Task: estimate the rVV10 result for triclinic C₁₀H₁₄O₄Pd (P-1) (remark: doubtful).
Answer: mean electron mass 6.48 m_e

Task: estimate the GGA-PBEsol result for tetragonal Lu₂Mn₂O₃Se₂ (I4/mmm) (remark: not the ground state).
Answer: lowest optical phonon at the zone centre (negative if imaginary) 44.91 cm⁻¹

Q: What does GGA-PBEsol give for rhombohedral CaInBr₃ (R3m) (using the CaInCl₃ cell parameters)?
A: The bulk modulus is 36 GPa.

Q: What does LAK give for tetragonal WCo₂Zn (P4/mmm) (under biaxial strain of -1.6% in the (001) plane)?
A: The density of states within about 0.2 eV of the Fermi level is 0.568 states/eV per atom and the mean Fermi velocity is 4.911 10⁵ m/s.

Q: What does PET-MAD-S 1.6 (machine-learned potential) give for Cs6H4ClF (C2/m) (remark: without LO-TO splitting)?
A: The top optical phonon is 684 cm-1.

Q: What does TASK give for orthorhombic In₄GaB₂As₇ (Imm2)?
A: The calculated smallest direct gap is 0.420 eV.

Task: estimate the PBEsol+D3(BJ) result for fcc Ag (under biaxial strain of +0.75% in the (111) plane).
Answer: calculated band gap 0.00 eV
In experiments on unstrained Ag (Fm-3m), the band gap is 0 eV (a metal, no gap).

Task: estimate the GGA-PBEsol result for tetragonal Pb₅Sn₃ (P4/mmm) (remark: doubtful).
Answer: density of states within about 0.2 eV of the Fermi level 0.400 states/eV per atom

Task: estimate the GAM result for Ga6AlPSb6 (Imm2).
Answer: volume 29.6 Å³/atom

Q: What does PBEsol+SOC give for tetragonal Ce₂CuO₄ (I4/mmm)?
A: The density of states within about 0.2 eV of the Fermi level is 1.321 states/eV per atom, the largest spin moment on one atom is 0.578 μB and the largest orbital moment on one atom, in size is 0.410 μB.

Task: estimate the MS-B86bl result for ScMn2Ga4 (I4/mmm) (remark: doubtful: it includes the strain energy of another functional's geometry).
Answer: energy of formation -0.38 eV/atom

Q: What does HSE06+D3(BJ) give for rhombohedral C₃H₁₂AlN (R3m)?
A: The calculated band gap is 6.68 eV.